Computed values

monoclinic zirconium oxide, substitutional vanadium impurity at the Zr site, charge -1, spin 1, about C1 symmetry, nucleus: O with 2 Zr at 2.03 to 2.11 Å and 1 V at 2.05 Å, 2.05 Å from the atom with the most spin by PBEsol on HSE06 geometries => ¹⁷O hyperfine coupling (Axx + Ayy + Azz)/3 4.36 MHz, A_dip(¹⁷O) (A∥ = A_iso + 2A_dip) 1.45 MHz, ¹⁷O quadrupole coupling constant -1.99 MHz, Voronoi spin population of the atom 0.030 electrons
monoclinic hafnium dioxide (space group #14), Sn-N pair (Sn_Hf–N_i), charge 0, spin 1/2, about C1 symmetry, nucleus: O with 4 Hf at 2.13 to 2.28 Å, 3.59 Å from the atom with the most spin by DD-PBE0 on HSE06 geometries => ¹⁷O hyperfine coupling (Axx + Ayy + Azz)/3 -4.39 MHz, A_dip(¹⁷O) (A∥ = A_iso + 2A_dip) -1.46 MHz, ¹⁷O quadrupole coupling constant -1.09 MHz, Voronoi spin population of the atom 0.007 electrons
corundum (aluminium oxide), Ga-Mg pair (Ga_Al–Mg_Al), charge +2, spin 3/2, about C1 symmetry, nucleus: O with 3 Al at 1.90 to 2.00 Å, with the most spin by r2SCAN on HSE06 geometries (remark: in a test radical the isotropic part was over 25% off the all-electron value) => ¹⁷O hyperfine coupling (Axx + Ayy + Azz)/3 -31.8 MHz, A_dip(¹⁷O) (A∥ = A_iso + 2A_dip) -36.2 MHz